DFT results

Ti2Rh2ZnCu (C2/m) by r2SCAN (remark: doubtful: the cell and its end members may not have kept one structure) -> energy of mixing from TiRhZn and TiRhCu in the Cmcm structure -5.657 meV/atom